DFT results

- SiF3-OSi(CH3)3 (solvent: water), reactant, before attack at the bond written as a dash: B3LYP-D4/C-PCM Si-O distance (bond to the leaving group) 1.567 Å
- the first intermediate in the aqueous cleavage of the Si-O bond of SiF3-OSi(OH)F2 (a cluster model of SiO2) by OH⁻, 3 further explicit waters, etchant at 1 mol/L, associative path; at this point: adduct: B3LYP-D4/C-PCM Si-O distance (bond to the leaving group) 1.629 Å
- the first transition state in the aqueous cleavage of the Si-O bond of SiF3-OAs(OH)2 (a cluster model of arsenic-doped oxide) by water, 3 further explicit waters, in pure water, associative path; at this point: Si-O forms: B3LYP-D4/C-PCM Si-O distance (bond to the leaving group) 1.600 Å, magnitude of the imaginary frequency 160 cm-1, Si-O distance (forming bond) 2.269 Å, angle between the forming bond and the bond to the leaving group 81 degrees
- second transition state in the aqueous cleavage of the Si-O bond of Si(CH2NH2)(OH)2-OSiH3 (a cluster model of a low-k film or a silane's monolayer) by F⁻, 3 further explicit waters, etchant at 1 mol/L, associative path; at this point: Si-O breaks: B3LYP-D4/C-PCM Si-O distance (bond to the leaving group) 2.335 Å, magnitude of the imaginary frequency 173 cm-1
- Si(OSiH3)3-OH (SiO2 cluster model) + HF + H3O⁺ at TS1 of aqueous Si-O bond cleavage, 3 further explicit waters, etchant at 1 mol/L, its parts already together, associative path; at this point: Si-F forms and 2 H transfers: B3LYP-D4/C-PCM Si-O distance (bond to the leaving group) 1.660 Å, magnitude of the imaginary frequency 220 cm-1, Si-F distance (forming bond) 2.169 Å, angle between the forming bond and the bond to the leaving group 81 degrees
- third intermediate in the aqueous cleavage of the Si-O bond of SiF3-OGe(OH)3 (a cluster model of SiGe's oxide) by OH⁻, 3 further explicit waters, etchant at 1 mol/L, associative path; at this point: adduct: B3LYP-D4/C-PCM Si-O distance (bond to the leaving group) 1.970 Å
- second transition state in the aqueous cleavage of the Si-O bond of Si(OH)3-OB(OH)2 (a cluster model of borosilicate glass) by HF2⁻, 3 further explicit waters, etchant at 1 mol/L, associative path; at this point: H transfer: B3LYP-D4/C-PCM Si-O distance (bond to the leaving group) 1.861 Å, magnitude of the imaginary frequency 434 cm-1
- SiO2 model cluster Si(OSiH3)(OH)2-OSiH3 at the third transition state of its silicon–oxygen bond cleavage by NH3 in aqueous medium, 3 further explicit waters, etchant at 1 mol/L, associative path; at this point: 3 H transfers: B3LYP-D4/C-PCM Si-O distance (bond to the leaving group) 1.811 Å, magnitude of the imaginary frequency 591 cm-1
- second transition state in the aqueous cleavage of the Si-O bond of SiF3-OPO(OH)2 (a cluster model of phosphosilicate glass) by OH⁻, 3 further explicit waters, etchant at 1 mol/L, associative path; at this point: Si-O breaks: B3LYP-D4/C-PCM Si-O distance (bond to the leaving group) 2.622 Å, magnitude of the imaginary frequency 53 cm-1
- fifth transition state in the aqueous cleavage of the Si-O bond of SiF3-OSiH3 (a cluster model of SiO2) by water (helped by F⁻), 3 further explicit waters, etchant at 1 mol/L, associative path; at this point: 3 H transfers: B3LYP-D4/C-PCM Si-O distance (bond to the leaving group) 1.851 Å, magnitude of the imaginary frequency 498 cm-1
- first transition state in the aqueous cleavage of the Si-O bond of Si(C2H5)(OH)2-OSiH3 (a cluster model of a low-k film or a silane's monolayer) by water, 3 further explicit waters, in pure water, associative path; at this point: Si-O forms and 2 H transfers: B3LYP-D4/C-PCM Si-O distance (bond to the leaving group) 1.773 Å, magnitude of the imaginary frequency 700 cm-1, Si-O distance (forming bond) 1.849 Å, angle between the forming bond and the bond to the leaving group 173 degrees
- SiF3-OSi(OH)F2 (SiO2 cluster model) + HF + H3O⁺ at TS1 of aqueous Si-O bond cleavage, 3 further explicit waters, etchant at 1 mol/L, its parts already together, associative path; at this point: Si-F forms: B3LYP-D4/C-PCM Si-O distance (bond to the leaving group) 1.597 Å, magnitude of the imaginary frequency 104 cm-1, Si-F distance (forming bond) 2.319 Å, angle between the forming bond and the bond to the leaving group 81 degrees
- aqueous Si(OH)2-O in the ring Si(OH)2O(Si(OH)2O)2, before any attack on the bond shown by the dash: B3LYP-D4/C-PCM Si-O distance (bond to the leaving group) 1.641 Å
- first transition state in the aqueous cleavage of the Si-O bond of Si(OSi(OH)3)F2-OSi(OH)3 (a cluster model of SiO2) by H3PO4, 3 further explicit waters, etchant at 1 mol/L, associative path; at this point: Si-O forms: B3LYP-D4/C-PCM Si-O distance (bond to the leaving group) 1.616 Å, magnitude of the imaginary frequency 138 cm-1, Si-O distance (forming bond) 2.264 Å, angle between the forming bond and the bond to the leaving group 81 degrees
- first intermediate in the aqueous cleavage of the Si-O bond of Si(NHSiH3)2(OH)-OSiH3 (a cluster model of silicon oxynitride) by HF with H3O⁺, 3 further explicit waters, etchant at 1 mol/L, its parts already together, associative path; at this point: adduct: B3LYP-D4/C-PCM Si-O distance (bond to the leaving group) 1.657 Å, Si-F distance (new bond) 1.735 Å, angle between the new bond and the bond to the leaving group 93 degrees
- the first intermediate in the aqueous cleavage of the Si-O bond of SiF3-OGe(OH)3 (a cluster model of SiGe's oxide) by water, 3 further explicit waters, in pure water, associative path; at this point: adduct: B3LYP-D4/C-PCM Si-O distance (bond to the leaving group) 1.631 Å